Simulation summary

gas-phase reaction Ta(iPr)Cl4 → TaHCl4 + propene; PBE0-D3(BJ) (remark: not checked against measurements; the saddle lies below the separated products); activation enthalpy at 298 K (one step) 101.2 kJ/mol; activation entropy at 298 K and 1 bar (one step) -14 J/(mol K)
cubic SiC (3C, F-43m) with 6.25% of the silicon atoms replaced by aluminum (3.0×10²¹ cm⁻³), periodic dopants in charge state q = 0, undoped lattice parameters from r2SCAN, w/o SOC; r2SCAN meta-GGA (remark: not checked against measurements); Fermi level below the valence band edge 0.214 eV; Fermi level below the conduction band edge 1.934 eV